Compound	Symmetry	Case	Theory	Remark	Electronic DOS in a window of about ±0.2 eV centered on the Fermi energy [states/eV per atom]
Pd₄AuZn₅	P4/mmm	(110)-oriented surface, 6.1 Å film	DFT-PBEsol	doubtful	0.286
Pd₈GaTe₂	P-1	(001)-oriented surface, 12.7 Å film	DFT-HSE06	-	0.327
Ti3W2Zn	P4/mmm	(110) surface, 4.5 Å film	HSEsol	-	0.946
Ta₂Co₃Cu₃	Cm	-	DFT-HSE06	-	0.315